First-principles data

With r2SCAN+rVV10 and r2SCAN, we obtain for BaAg2SiSe4 (I222) a single-crystal elastic constant C11 of 99.3 GPa, a single-crystal elastic constant C12 of 46.8 GPa, a single-crystal elastic constant C13 of 33.5 GPa, a single-crystal elastic constant C22 of 53.4 GPa, a single-crystal elastic constant C23 of 26.1 GPa and a single-crystal elastic constant C33 of 52.4 GPa.

Calculations on SrGe6N8 (Imm2) with r²SCAN yield a single-crystal elastic constant C44 of 56.3 GPa, a single-crystal elastic constant C55 of 80.8 GPa and a single-crystal elastic constant C66 of 60.3 GPa.

With r²SCAN, we obtain for La1 O16 V4 Y3 (C222) a single-crystal elastic constant C11 of 310 GPa, a single-crystal elastic constant C12 of 84.3 GPa, a single-crystal elastic constant C13 of 85.5 GPa, a single-crystal elastic constant C22 of 153 GPa, a single-crystal elastic constant C23 of 127 GPa and a single-crystal elastic constant C33 of 157 GPa.

Calculations on O5 Si1 Ti1 Zn1 (Cc) with r²SCAN yield a single-crystal elastic constant C46 of -1.7 GPa.

With r²SCAN, we obtain for ordered Sr0.5Ca0.5TiN2 (P4mm) a single-crystal elastic constant C11 of 187 GPa, a single-crystal elastic constant C12 of 173 GPa, a single-crystal elastic constant C13 of 79.6 GPa, a single-crystal elastic constant C33 of 210 GPa, a single-crystal elastic constant C44 of 53.2 GPa and a single-crystal elastic constant C66 of 131 GPa.

Calculations on Cs1 S4 Si1 Tb1 (P212121) with r2SCAN+rVV10 and r2SCAN yield a single-crystal elastic constant C44 of 12.0 GPa, a single-crystal elastic constant C55 of 7.4 GPa and a single-crystal elastic constant C66 of 16.9 GPa.

With r2SCAN+rVV10 and r2SCAN, we obtain for La6MgGe2Se14 (P3) a single-crystal elastic constant C15 of 1.2 GPa.

Calculations on ordered Hf0.5Ti0.5S3 (Pm) with r2SCAN+rVV10 and r2SCAN yield a single-crystal elastic constant C46 of 1.0 GPa.

With r²SCAN, we obtain for calcium zirconium trioxide (R3c) a single-crystal elastic constant C11 of 292 GPa, a single-crystal elastic constant C12 of 127 GPa, a single-crystal elastic constant C13 of 98.9 GPa, a single-crystal elastic constant C33 of 202 GPa, a single-crystal elastic constant C44 of 78.3 GPa and a single-crystal elastic constant C14 of 3.9 GPa.

Calculations on Cu2MnSiS4 (Pmn21) with r2SCAN and PBEsol+U yield a single-crystal elastic constant C44 of 26.3 GPa, a single-crystal elastic constant C55 of 26.3 GPa and a single-crystal elastic constant C66 of 27.5 GPa.

Calculations on Ag1 Al1 S1 Se1 (Cc) with r²SCAN yield a single-crystal elastic constant C44 of 23.7 GPa, a single-crystal elastic constant C55 of 23.7 GPa, a single-crystal elastic constant C66 of 14.5 GPa, a single-crystal elastic constant C15 of -4.8 GPa, a single-crystal elastic constant C25 of 1.0 GPa and a single-crystal elastic constant C35 of -2.8 GPa.

With r2SCAN+rVV10 and r2SCAN, we obtain for Ba2CdAs2 (Cmc21) a single-crystal elastic constant C11 of 83.7 GPa, a single-crystal elastic constant C12 of 26.0 GPa, a single-crystal elastic constant C13 of 27.3 GPa, a single-crystal elastic constant C22 of 62.7 GPa, a single-crystal elastic constant C23 of 29.0 GPa and a single-crystal elastic constant C33 of 54.9 GPa.

Calculations on MgGa2O4 (R3m) with r²SCAN yield a single-crystal elastic constant C11 of 337 GPa, a single-crystal elastic constant C12 of 132 GPa, a single-crystal elastic constant C13 of 104 GPa, a single-crystal elastic constant C33 of 333 GPa, a single-crystal elastic constant C44 of 76.7 GPa and a single-crystal elastic constant C14 of 30.8 GPa.

With r²SCAN, we obtain for Ca2MoO5 (C2) a single-crystal elastic constant C11 of 125 GPa, a single-crystal elastic constant C12 of 53.5 GPa, a single-crystal elastic constant C13 of 55.6 GPa, a single-crystal elastic constant C22 of 98.0 GPa, a single-crystal elastic constant C23 of 65.5 GPa and a single-crystal elastic constant C33 of 171 GPa.

With r²SCAN, we obtain for ordered CdGe0.5Si0.5P2 (I-4) a single-crystal elastic constant C16 of 0.6 GPa.

Calculations on Ag4 Cd1 S7 Si2 (Cc) with r²SCAN yield a single-crystal elastic constant C44 of 14.0 GPa, a single-crystal elastic constant C55 of 18.8 GPa, a single-crystal elastic constant C66 of 13.4 GPa, a single-crystal elastic constant C15 of 5.3 GPa, a single-crystal elastic constant C25 of -2.5 GPa and a single-crystal elastic constant C35 of 7.0 GPa.